Simulation summary

We ran r²SCAN-L on Ga1 In1 Ti2 [P4/mmm, no. 123] and found that its formation energy is -0.33 eV per atom. When Ag1 Al1 Ge1 S2 Se2 [C2, no. 5] is calculated with r2SCAN, the formation energy is -0.63 eV per atom. We ran r2SCAN on Al1 In2 P2 Sb1 [Cm, no. 8] and found that its formation energy is -0.37 eV per atom. When Ge1 Hf1 Si3 W1 [P4mm, no. 99] is calculated with PBEsol, the formation energy is -0.36 eV per atom. When TiPt3S8 [P-3m1] is calculated with LDA (remark: doubtful: it includes the strain energy of another functional's geometry), the formation energy is -0.75 eV per atom. When Ag1 Rb1 Te1 [P6$_{3}$/mmc, no. 194] is calculated with PBEsol, the formation energy is -0.61 eV per atom. We ran r2SCAN on Ta2Nb4C3 [P-3m1] and found that its formation energy is -0.66 eV per atom. We ran LDA on Sc2CS [R-3m] and found that its formation energy is -1.50 eV per atom. We ran PET-OMAD-S (machine-learned potential) on Na2PbSnCl6 [R3] and found that its formation energy is -1.39 eV per atom. We ran r2SCAN on Hf2WIn [P4/mmm] and found that its formation energy is -0.18 eV per atom. When Na2BeGeS4 [I-4] is calculated with r2SCAN, the formation energy is -1.06 eV per atom. When ilmenite ZnSnO$_{3}$ is calculated with PBEsol, the formation energy is -1.58 eV per atom. We ran HSE06 on CdAc2O4 [I4/mmm] and found that its formation energy is -2.53 eV per atom. We ran LDA on Cl2 Po1 Te1 [C2/m, no. 12] and found that its formation energy is -0.50 eV per atom. When Al1 In1 Mn2 [P4/mmm, no. 123] is calculated with rev-vdW-DF2, the formation energy is 0.02 eV per atom. We ran r²SCAN+D3(BJ) on Al2PNbO8 [Cmmm] and found that its formation energy is -2.76 eV per atom. When Ga1 I4 In3 Se4 [P1, no. 1] is calculated with r²SCAN+D3(BJ), the formation energy is -0.77 eV per atom. We ran optB88-vdW on CaInCl3 [Cmcm] and found that its formation energy is -2.08 eV per atom. When Pd1 W8 [I4/mmm, no. 139] is calculated with HSE06, the formation energy is 0.19 eV per atom. When Hg2 Mg1 Se5 Zn2 [I$\bar{4}$m2, no. 119] is calculated with PET-OMAD-S (machine-learned potential), the formation energy is -0.58 eV per atom. When Ga1 Si1 Ti1 [Cmcm, no. 63] is calculated with r2SCAN, the formation energy is -0.52 eV per atom. When Ba1 S6 W2 [C2/m, no. 12] is calculated with LDA (remark: doubtful: it includes the strain energy of another functional's geometry), the formation energy is -0.96 eV per atom. When Cu1 Ta1 Ti1 W1 [F$\bar{4}$3m, no. 216] is calculated with SCAN+rVV10, the formation energy is -0.02 eV per atom. We ran r2SCAN on Au8 Mn1 Sc2 Ti1 [I4/mmm, no. 139] and found that its formation energy is -0.64 eV per atom.